First-principles data

Q: What does r2SCAN give for In2O3 (Ia-3) with Re on 3.12% of the In sites (9.5×10²⁰ cm⁻³) (periodic array of neutral dopants, site beside 6 O, at the undoped r2SCAN lattice, site symmetry -3) (remark: not checked against measurements)?
A: The mean Re nearest-neighbour bond length is 2.056 Å, the displacement of the Re atom from its ideal lattice site is 0.00 Å, the total magnetization per dopant atom is 2.99 μB, the average first-nearest-neighbor (1NN) distance at the host site prior to substitution is 2.183 Å, the average linear lattice strain if the cell were allowed to relax is 0.047 % and the linear lattice strain per unit dopant concentration is 0.49 Å3.